First-principles data

formula; system; functional; remark; change in transition-state energy from the clean surface, with both energies relative to the gas [eV]
reaction Ti(N(CH3)2)3(Cp)* → Ti(cyclo[CCHCHCHCH])(N(CH3)2)3* + H* on Si-terminated C54-TiSi2(111) precovered with 8.8 Si per nm²; cell cross-section 1.82 nm^2; r2SCAN+rVV10//rev-vdW-DF2; "the same calculation in rev-vdW-DF2 missed its lab check on clean surfaces' barriers; the search may have missed a lower arrangement of the layer; the barrier may be too low, as DFT didn't follow the whole path; the clean surface was searched harder than the layer"; -0.19
reaction Ru(cymene)(chd)* + O* → Ru(cyclo[CH2CHCHCHCHCH])(cymene)* + OH* on Ru(10-15) precovered with 5.9 O per nm²; 1.69 nm² cell, chd: 1,3-cyclohexadiene, cymene: p-cymene; RPBE//rev-vdW-DF2; "the barrier may be far too high, as the path may not begin at the reactant's lowest pose; the layer rearranges into a higher form than its reference, and a lower one may exist; the search may have missed a lower arrangement of the layer; the clean surface's cell may differ in width"; 4.01
dissociation of adsorbed CH3OH into adsorbed CH2OH and H on C6H6-precovered Mo(321) (1.2 C6H6 per nm²); cell cross-section 1.67 nm^2; optB88-vdW//rev-vdW-DF2; "the same calculation in rev-vdW-DF2 missed its lab check on clean surfaces' barriers; the clean surface's cell may differ in width"; 0.01
reaction AlI3* → AlI2* + I* on Al-terminated θ-CuAl2(001) precovered with 2.2 dmap per nm²; 1.83 nm² cell, dmap: 1-dimethylamino-2-propoxide; rev-vdW-DF2; "this method missed its lab check on clean surfaces' barriers; the surface itself rearranges; the clean surface's cell may differ in width; the clean surface's value is doubtful"; 0.15
reaction Co(Me-amd)2* → Co(CH3NC(CH3)NCH2)(Me-amd)* + H* on Co/Si-terminated CoSi(100) precovered with 10.2 H per nm²; 1.56 nm² cell, Me-amd: N,N'-dimethylacetamidinate; rev-vdW-DF2; "this method missed its lab check on clean surfaces' barriers; the barrier may be far too high, as the path may not begin at the reactant's lowest pose; the clean surface was searched harder than the layer; it binds differently on the clean surface"; 2.78
WOCl4* dissociation into WCl4* and O* on the Si-terminated (112) surface of tetragonal WSi2 with 5.6 preadsorbed I atoms per nm²; cell cross-section 1.24 nm^2; optB88-vdW//rev-vdW-DF2; "the same calculation in rev-vdW-DF2 missed its lab check on clean surfaces' barriers; the layer has a lower arrangement that the search missed; the barrier may be too high, as the path starts above the reactants' lowest state; the surface itself rearranges; the layer rearranges into a higher form than its reference, and a lower one may exist; may include a further rebuilding of the surface; the clean surface was searched harder than the layer; it binds differently on the clean surface"; 1.56
transfer of one hydrogen atom from Ni(CH2CHCH2)2* to the surface, leaving Ni(CH2CHCH2)(CH2CHCH)*, on NiSi(111) (Ni/Si-terminated, 5.2 preadsorbed CH3/nm²); cell cross-section 1.16 nm^2; r2SCAN+rVV10//rev-vdW-DF2; "the same calculation in rev-vdW-DF2 missed its lab check on clean surfaces' barriers; the surface itself rearranges; the layer rearranges into a higher form than its reference, and a lower one may exist; it binds differently on the clean surface"; 3.05
the reaction Co(acac)3* → Co(acac)2* + acac* on Si-terminated CoSi2(111) precovered with 4.0 Si per nm²; 1.49 nm² cell, acac: acetylacetonate; rev-vdW-DF2; "this method missed its lab check on clean surfaces' barriers; DFT didn't follow the whole path; it binds differently on the clean surface; the clean surface's cell may differ in width; the clean surface's value is doubtful"; -0.84
the reaction Ru(CO)4* → Ru(CO)3* + CO* on Ru/Si-terminated CsCl-type RuSi(110) precovered with 16.5 Ru per nm²; 0.97 nm² cell; r2SCAN+rVV10//rev-vdW-DF2; "the same calculation in rev-vdW-DF2 missed its lab check on clean surfaces' barriers; the program warned about an electronic state; the clean surface's value is doubtful"; -2.98
the reaction AlH(CH3)2* → AlH(CH3)* + CH3* on Al/Ni-terminated NiAl(110) precovered with 1.2 iPr-amd per nm²; 1.64 nm² cell, iPr-amd: N,N'-diisopropylacetamidinate; r2SCAN+rVV10//rev-vdW-DF2; "the same calculation in rev-vdW-DF2 missed its lab check on clean surfaces' barriers; the clean surface's cell may differ in width"; 0.18
reaction N2H4* → 2 NH2* on Rh(211) precovered with 1.7 (MeCp) per nm²; cell cross-section 1.78 nm^2; rev-vdW-DF2; "this method missed its lab check on clean surfaces' barriers; the layer has a lower arrangement that the search missed; the clean surface's cell may differ in width"; 0.34
reaction TiI4* + Al* → TiI3* + AlI* on Al-terminated γ-TiAl(110) precovered with 17.5 Al per nm²; cell cross-section 1.37 nm^2; RPBE//rev-vdW-DF2; "it binds differently on the clean surface; the clean surface's value is doubtful"; -0.50
dissociation of adsorbed SiH3CH3 into adsorbed SiH2CH3 and H on the C-covered, Si-terminated Mo3Si(110) surface (11.1 C nm⁻²); cell cross-section 1.35 nm^2; RPBE//rev-vdW-DF2; "the layer has a lower arrangement that the search missed; the surface itself rearranges; counts from the reactant's rearranged layer; may include a further rebuilding of the surface; it binds differently on the clean surface"; 1.22
the reaction TaI5* → TaI4* + I* on Si-terminated TaSi2(10-12) precovered with 13.8 H per nm²; 1.53 nm² cell; r2SCAN+rVV10//rev-vdW-DF2; "the same calculation in rev-vdW-DF2 missed its lab check on clean surfaces' barriers; the surface itself rearranges; the layer rearranges into a higher form than its reference, and a lower one may exist; the clean surface was searched harder than the layer; it binds differently on the clean surface; the clean surface's value is doubtful"; 2.21
reaction Ir(MeCp)(cod)* + O* → Ir(cyclo[CCH2CH2CHCHCH2CH2CH])(MeCp)* + OH* on Ir(211) precovered with 7.7 O per nm²; 1.82 nm² cell, cod: 1,5-cyclooctadiene; r2SCAN+rVV10//rev-vdW-DF2; "the same calculation in rev-vdW-DF2 missed its lab check on clean surfaces' barriers; it binds differently on the clean surface; the clean surface's cell may differ in width"; 3.57
the reaction Si3H8* → SiH3SiHSiH3* + H* on Si-terminated MnP-type RhSi(011) (axes b < a < c) precovered with 4.4 PF3 per nm²; 1.58 nm² cell; RPBE//rev-vdW-DF2; "the clean surface was searched harder than the layer; it binds differently on the clean surface"; 1.21
SiH2I2* → SiHI2* + H* step on IrSi(011) with Si termination, axes b < a < c, and 8.9 Cl per nm² preadsorbed; cell cross-section 1.57 nm^2; RPBE//rev-vdW-DF2; "only an estimate, as no saddle converged; it binds differently on the clean surface"; 2.34
reaction Pt(CO)* → Pt* + CO* on Si-terminated PtSi(011) (axes b < a < c) precovered with 12.7 Pt per nm²; cell cross-section 1.58 nm^2; rev-vdW-DF2; "this method missed its lab check on clean surfaces' barriers; the layer has a lower arrangement that the search missed; the barrier may be too high, as the path starts above the reactants' lowest state; the surface itself rearranges; counts from the reactant's rearranged layer; the top may be too high, as its layer is in a higher form than the reactant's; the layer is metastable"; -0.84
reaction H2* + Cl* → HCl* + H* on Si-terminated tetragonal MoSi2(112) precovered with 8.1 Cl per nm²; cell cross-section 1.24 nm^2; rev-vdW-DF2; "this method missed its lab check on clean surfaces' barriers; the layer has a lower arrangement that the search missed; the surface itself rearranges; the layer rearranges into a lower form than its reference; may include a further rebuilding of the surface"; 1.34
the reaction Si3H8* + I* → SiH3SiH2SiH2* + HI* on Si-terminated NbSi2(10-12) precovered with 5.2 I per nm²; 1.53 nm² cell; rev-vdW-DF2; "this method missed its lab check on clean surfaces' barriers; the barrier may be too high, as the path starts above the reactants' lowest state; the surface itself rearranges; it binds differently on the clean surface; the clean surface's value is doubtful"; 1.66